Calculated properties

r²SCAN gives AlSbO4 [Cmm2] an average volume per atom of 10.2 Å³ per atom.
phonons alone in PBEsol, at 300 K, with spin-orbit coupling gives La3Bi2Te3 [P4/nmm] an electron-phonon resistivity at room temperature (SOC included) of 24.12 μΩ cm and an electron mean free path at room temperature including spin-orbit coupling of 13.1 nm.
r²SCAN gives trigonal ThRu2P2 [#154] an enthalpy of formation of -1.12 eV per atom.
r²SCAN predicts that tetragonal Ba3BO4F [#140] has an ε_inf of 3.72, a wavenumber of the lowest optical phonon at the Γ point of -60 cm-1 and a top of the phonon spectrum at Γ with the LO–TO correction applied of 882 cm-1.
r2SCANh gives MoNO2F5 [P1] a net magnetic moment μ of 0.00 μ_B/atom.
r²SCAN predicts that the (110) surface of DyLuIrAu [F-43m] has a vacuum work function of 3.48 eV.
Boltzmann equation in r2SCAN predicts that orthorhombic KTiSiO4F [#33] (temperature: 300) has a mean relative spectral width of the phonon modes at room temperature from Boltzmann transport theory at the r²SCAN level of 2.44 % and an off-diagonal share of the lattice thermal conductivity at room temperature from r2SCAN Boltzmann transport of 42.02 %.
PBEsol predicts that orthorhombic WAlB (tungsten aluminum boride) [#63] has a shear elastic modulus of 155 GPa and an E-modulus of 382 GPa.